First-principles data

Compound & Space group & Case & Theory & Remark & Result \\
\hline
Mo6 Nb3 W1 (20-1) surface & P2₁/m & - & DFT (r2SCAN) & - & vacuum work function 3.9 eV \\
LaHBr & R-3m & - & r²SCAN+D4 & - & bulk modulus K 25 GPa \\
Ac3 Al1 Se6 & Cmc2₁ & - & r²SCAN+rVV10 & - & mass density 6.18 g/cm³; decomposition energy (negative if stable) 29 meV per atom; crystal binding energy relative to isolated atoms 5.19 eV atom⁻¹ \\
Ba2 F2 Fe2 O1 S2 & I4/mmm & - & DFT (r2SCAN) & - & calculated energy gap 0.7 eV \\
Ca2 Cu1 O3 & Immm & - & r²SCAN+rVV10 & - & elongation of the crystal's equilibrium form 1.01; flatness of the Wulff construction 1.06; fraction of the Wulff shape covered by the predominant {hkl} family 32 %; weighted surface energy of the Wulff shape 1.231 J/m^2; formation energy E_f of 5 nm NPs -2.347 eV atom⁻¹; Wulff shape sphericity Ψ 0.89 \\
O6 Pb1 Ti2 (311) surface & Pbcn & against: TiO2 & band alignment (HSE06, as a correction to r²SCAN+rVV10) & - & lowest energy barrier for charge injection from rutile-phase TiO₂ with the HSE06 hybrid functional -0.26 eV \\
cristobalite-like GeSe₂ & I-42d & - & DFT (r2SCAN) & - & ion-clamped dielectric constant (r²SCAN) 6.88 \\
BaTe2O6 & Cmcm & - & evGW0 & - & calculated energy gap 4.2 eV \\
La3 S1 Te2 & P-3m1 & - & DFT (LDA) & - & calculated energy gap 0.0 eV \\
CsGaS₂-mC16 & C2/c & - & DFT (r2SCAN) & - & mass density 3.51 g/cm³; decomposition energy (negative if stable) 12 meV per atom; crystal binding energy relative to isolated atoms 3.61 eV atom⁻¹ \\
Ge2 Th1 & Cmmm & - & DFT (r2SCAN) & - & bulk modulus K 95 GPa \\
monoclinic InVO₄ (001) surface & C2/m & against: SiC & HSE06, as a correction to r²SCAN & from the mean of two faces 0.8 eV apart & ionization energy I from DFT-HSE06 8.88 eV; HSE06 electron affinity 4.20 eV \\
Sb1 Si1 Te3 (0001) surface & R-3 & - & r²SCAN+rVV10 & - & EA (semi-local DFT) 4.01 eV; VBM depth below vacuum (semi-local functional) 4.72 eV \\
Rb2TiW3O12 & R-3m & - & DFT (r2SCAN) & - & enthalpy of formation -2.5 eV atom⁻¹ \\
Cd2 Cs3 Hg1 Se9 Y3 (010) surface & Cmcm & - & r²SCAN+rVV10 & - & surface energy per unit area 0.4 J/m^2 \\
B2 La1 Ru2 (110) surface & Fddd & - & DFT (r2SCAN) & - & surface energy per unit area 1.8 J/m^2 \\